{"formula": "potassium iron fluoride (KFeF3)", "sg": "I4/mcm, #140", "case": "neutral K vacancy defect, supercell of 30 atoms", "xc": "PBEsol", "average nearest-neighbor outward relaxation at the defect site [angstrom]": 0.052, "maximum host-atom displacement Δr_max [angstrom]": 0.116}
{"formula": "Fe-Pd compound FePd", "sg": "P63/mmc, #194", "case": "neutral Pd vacancy defect, supercell of 36 atoms", "xc": "PBEsol", "average nearest-neighbor outward relaxation at the defect site [angstrom]": -0.044, "maximum host-atom displacement Δr_max [angstrom]": 0.046}
{"formula": "Ti-Mo-Al compound Ti2MoAl", "sg": "Fm-3m, #225", "case": "neutral Ti vacancy defect, supercell of 32 atoms", "xc": "PBEsol", "average nearest-neighbor outward relaxation at the defect site [angstrom]": -0.084, "maximum host-atom displacement Δr_max [angstrom]": 0.141}
{"formula": "CdHgZn3S5", "sg": "Cm", "case": "neutral Zn vacancy (site 2 of 3), 30-atom cell", "xc": "PBEsol", "average nearest-neighbor outward relaxation at the defect site [angstrom]": 0.004, "maximum host-atom displacement Δr_max [angstrom]": 0.122}
{"formula": "TiMoN2", "sg": "P3m1", "case": "neutral N vacancy (site 4 of 4), 32-atom cell", "xc": "PBEsol", "average nearest-neighbor outward relaxation at the defect site [angstrom]": 0.055, "maximum host-atom displacement Δr_max [angstrom]": 0.065}
{"formula": "InGa2Al3N6", "sg": "P3m1", "case": "neutral In-on-Al antisite (site 2 of 3), 36-atom cell", "xc": "PBE", "average nearest-neighbor outward relaxation at the defect site [angstrom]": 0.210, "maximum host-atom displacement Δr_max [angstrom]": 0.213}
{"formula": "Ga2In2AsSb3", "sg": "P1, #1", "case": "neutral Sb vacancy defect (site 3 of 3), supercell of 32 atoms", "xc": "r2SCAN", "average nearest-neighbor outward relaxation at the defect site [angstrom]": -0.328, "maximum host-atom displacement Δr_max [angstrom]": 1.121}
{"formula": "Ru4Ge3Si", "sg": "R3, #146", "case": "neutral Ru vacancy defect (next to 6 Ge, 6 Ru and 1 Si), supercell of 32 atoms", "xc": "PBEsol", "average nearest-neighbor outward relaxation at the defect site [angstrom]": -0.066, "maximum host-atom displacement Δr_max [angstrom]": 0.199}
{"formula": "rutile HfO2", "case": "neutral Hf vacancy defect, supercell of 24 atoms", "xc": "LDA", "average nearest-neighbor outward relaxation at the defect site [angstrom]": 0.148, "maximum host-atom displacement Δr_max [angstrom]": 0.164}
{"formula": "TiC", "sg": "P63/mmc", "case": "neutral C vacancy, 32-atom cell", "xc": "r2SCAN", "average nearest-neighbor outward relaxation at the defect site [angstrom]": 0.056, "maximum host-atom displacement Δr_max [angstrom]": 0.098}
{"formula": "NiAl2", "sg": "P-3m1", "case": "neutral Al vacancy, 27-atom cell", "xc": "r2SCAN", "average nearest-neighbor outward relaxation at the defect site [angstrom]": 0.023, "maximum host-atom displacement Δr_max [angstrom]": 0.051}
{"formula": "spinel Rh2ZnO4", "case": "neutral antisite Rh on the Zn sublattice, supercell of 56 atoms", "xc": "PBE", "average nearest-neighbor outward relaxation at the defect site [angstrom]": 0.079, "maximum host-atom displacement Δr_max [angstrom]": 0.079}
{"formula": "SnSi4C5", "sg": "Cm, #8", "case": "neutral C vacancy defect (site 1 of 5), supercell of 30 atoms", "xc": "PBEsol", "average nearest-neighbor outward relaxation at the defect site [angstrom]": 0.000, "maximum host-atom displacement Δr_max [angstrom]": 0.115}
{"formula": "Ru-Ga compound RuGa3", "sg": "P42/mnm, #136", "case": "neutral Ru vacancy defect, supercell of 32 atoms", "xc": "LDA", "average nearest-neighbor outward relaxation at the defect site [angstrom]": -0.089, "maximum host-atom displacement Δr_max [angstrom]": 0.126}
{"formula": "Sn3SiC4", "sg": "P-43m, #215", "case": "neutral Si vacancy defect, supercell of 32 atoms", "xc": "PBEsol", "average nearest-neighbor outward relaxation at the defect site [angstrom]": 0.403, "maximum host-atom displacement Δr_max [angstrom]": 0.403}
{"formula": "Ge5Si3", "sg": "P3m1, #156", "case": "neutral Ge vacancy defect (site 3 of 5), supercell of 32 atoms", "xc": "PBE", "average nearest-neighbor outward relaxation at the defect site [angstrom]": -0.170, "maximum host-atom displacement Δr_max [angstrom]": 0.385}
{"formula": "Mo2WS3Se3", "sg": "Cm, #8", "case": "neutral Mo vacancy defect (next to 2 S and 4 Se), supercell of 27 atoms", "xc": "PBE+D3(BJ)", "average nearest-neighbor outward relaxation at the defect site [angstrom]": -0.032, "maximum host-atom displacement Δr_max [angstrom]": 0.178}
{"formula": "GaSBr", "sg": "Pmmn, #59", "case": "neutral Br vacancy defect, supercell of 24 atoms", "xc": "PBE+D3(BJ)", "average nearest-neighbor outward relaxation at the defect site [angstrom]": 0.265, "maximum host-atom displacement Δr_max [angstrom]": 0.268}
{"formula": "Sn3Ge3N8", "sg": "P-6, #174", "case": "neutral antisite Ge on the Sn sublattice, supercell of 28 atoms", "xc": "PBE", "average nearest-neighbor outward relaxation at the defect site [angstrom]": -0.157, "maximum host-atom displacement Δr_max [angstrom]": 0.254}
{"formula": "B2 AgSc", "case": "neutral Ag vacancy defect, supercell of 32 atoms", "xc": "r2SCAN", "average nearest-neighbor outward relaxation at the defect site [angstrom]": -0.058, "maximum host-atom displacement Δr_max [angstrom]": 0.058}
{"formula": "zirconium titanium silicide (ZrTi3Si8)", "sg": "C222, #21", "case": "neutral Si vacancy defect (site 1 of 3), supercell of 24 atoms", "xc": "PBE", "average nearest-neighbor outward relaxation at the defect site [angstrom]": -0.017, "maximum host-atom displacement Δr_max [angstrom]": 0.117}
{"formula": "cobalt platinum palladium silicide (Co2PtPdSi4)", "sg": "Pm, #6", "case": "neutral Co vacancy defect (next to 2 Co, 2 Pt and 6 Si), supercell of 32 atoms", "xc": "PBEsol", "average nearest-neighbor outward relaxation at the defect site [angstrom]": -0.030, "maximum host-atom displacement Δr_max [angstrom]": 0.183}
{"formula": "Al6As5Sb", "sg": "P3m1, #156", "case": "neutral Al vacancy defect (site 4 of 6), supercell of 36 atoms", "xc": "PBE", "average nearest-neighbor outward relaxation at the defect site [angstrom]": -0.248, "maximum host-atom displacement Δr_max [angstrom]": 0.558}
{"formula": "tungsten molybdenum nitride (W6MoN7)", "sg": "Cm, #8", "case": "neutral N vacancy defect (site 4 of 7), supercell of 42 atoms", "xc": "PBE", "average nearest-neighbor outward relaxation at the defect site [angstrom]": -0.034, "maximum host-atom displacement Δr_max [angstrom]": 0.101}
{"formula": "strontium gold silicide (SrAuSi3)", "sg": "I4mm, #107", "case": "neutral Si vacancy defect (5-fold site), biaxially strained by +0.75% in the (001) plane (ordered-cell indices), supercell of 25 atoms", "xc": "PBEsol", "average nearest-neighbor outward relaxation at the defect site [angstrom]": -0.234, "maximum host-atom displacement Δr_max [angstrom]": 0.360}
{"formula": "strontium titanium oxide (Sr2TiO4)", "sg": "Immm, #71", "case": "neutral O vacancy defect (site 3 of 3), biaxially strained by -0.75% in the (100) plane, cell of 35 atoms", "xc": "PBEsol", "average nearest-neighbor outward relaxation at the defect site [angstrom]": 0.063, "maximum host-atom displacement Δr_max [angstrom]": 0.142}
{"formula": "W2SSe3", "sg": "P3m1", "case": "neutral W-on-Se antisite (site 3 of 3), 24-atom cell", "xc": "rev-vdW-DF2", "average nearest-neighbor outward relaxation at the defect site [angstrom]": -0.088, "maximum host-atom displacement Δr_max [angstrom]": 0.088}
{"formula": "Ge3C", "sg": "P63mc, #186", "case": "neutral Ge vacancy defect (next to 3 C), supercell of 32 atoms", "xc": "PBEsol", "average nearest-neighbor outward relaxation at the defect site [angstrom]": -0.004, "maximum host-atom displacement Δr_max [angstrom]": 2.010}
{"formula": "Ca-Cu-Al compound Ca2CuAl7", "sg": "P4mm, #99", "case": "neutral Ca vacancy defect (next to 12 Al and 4 Cu), supercell of 40 atoms", "xc": "PBEsol", "average nearest-neighbor outward relaxation at the defect site [angstrom]": -0.024, "maximum host-atom displacement Δr_max [angstrom]": 0.137}
{"formula": "AlGa2PAs2", "sg": "Pm, #6", "case": "neutral Ga vacancy defect (site 2 of 4), supercell of 24 atoms", "xc": "PBEsol", "average nearest-neighbor outward relaxation at the defect site [angstrom]": -0.180, "maximum host-atom displacement Δr_max [angstrom]": 0.207}
{"formula": "zirconium titanium nitride (ZrTiN)", "sg": "Pmn21, #31", "case": "neutral Ti vacancy defect, supercell of 24 atoms", "xc": "LDA", "average nearest-neighbor outward relaxation at the defect site [angstrom]": 0.075, "maximum host-atom displacement Δr_max [angstrom]": 0.148}
{"formula": "yttrium scandium indium nitride (YSc3InN5)", "sg": "Imm2, #44", "case": "neutral Sc vacancy defect (site 3 of 3), supercell of 30 atoms", "xc": "PBEsol", "average nearest-neighbor outward relaxation at the defect site [angstrom]": 0.214, "maximum host-atom displacement Δr_max [angstrom]": 0.240}